First-principles data

r²SCAN+D3(BJ) gives ordered Na$_{0.5}$Li$_{0.5}$VSe$_{1.25}$S$_{0.75}$ in Cm (remark: doubtful: it includes the strain energy of another functional's geometry) an energy of mixing from NaLiV2S4 and NaLiV2Se4 in the P-3m1 structure of 12.86 meV/atom.
MACE-MPA-0 (machine-learned potential) predicts that ordered Na$_{0.5}$Li$_{0.5}$VSe$_{1.5}$S$_{0.5}$ in C2/m has an energy of mixing from NaLiV2S4 and NaLiV2Se4 in the P-3m1 structure of 11.28 meV/atom.